Computed values

AlMn₃B₄ (Pmmm), +2% biaxial (001) strain at constant perpendicular cell length by r2SCAN+rVV10 → magnetization M 0.92 Bohr magnetons per atom